{"formula": "gaseous PH2(NEtMe)", "xc": "PBE0-D3(BJ)", "shortest P-H distance, centre to ligand [Å]": 1.421, "d_max(P-H), center to ligand [Å]": 1.437, "d(P-N), centre to ligand [Å]": 1.697, "IAO atomic charge at the P center [e]": 0.34, "Bader charge of the central P atom [e]": 1.74}
{"formula": "gaseous PH2(NHMe)", "xc": "PBE0-D3(BJ)", "shortest P-H distance, centre to ligand [Å]": 1.422, "d_max(P-H), center to ligand [Å]": 1.434, "d(P-N), centre to ligand [Å]": 1.695, "IAO atomic charge at the P center [e]": 0.35, "Bader charge of the central P atom [e]": 1.75}